Computed values

When β-BFe(210) is calculated with RPBE, the non-dissociative N2 adsorption energy with the RPBE functional is -0.17 eV.

We ran RPBE on LiNi2Pr2(011) [Immm, No. 71] and found that its non-dissociative N2 adsorption energy with the RPBE functional is -0.65 eV.